r2SCAN predicts that the Zr_Ta^0 defect in Zr-Ta-Ir compound ZrTaIr6 (P4/mmm) (32-site supercell, all Δμ = 0 relative to the elemental phases) has a defect formation energy of -0.17 eV.